- hexagonal Ag<sub>7</sub>CuAl<sub>8</sub>O<sub>16</sub> (space group P-6m2, #187): DFT-HSE06 magnetic moment 0.00 μB/atom
- karrooite (MgTi<sub>2</sub>O<sub>5</sub>) (space group Cmcm, #63): DFT-r2SCAN depth of the self-trapped electron's level 0.90 eV, electron self-trapping energy 0.24 eV, self-trapping energy of an electron on a metal or metalloid 0.24 eV